Simulation summary

HSE gives lithium replacing aluminum in AlN (aluminum nitride) (charge 0, spin 1, about Cs symmetry, nucleus: N with 3 Al at 1.89 to 1.91 Å and 1 Li at 2.20 Å, with the most spin, mean of 2 alike) a principal ¹⁴N hyperfine value (smallest in size) of -6.68 MHz, a principal ¹⁴N hyperfine value (middle in size) of -7.06 MHz, a principal ¹⁴N hyperfine value (largest in size) of 44.5 MHz and a core-polarization part of the isotropic ¹⁴N hyperfine coupling of -17.0 MHz.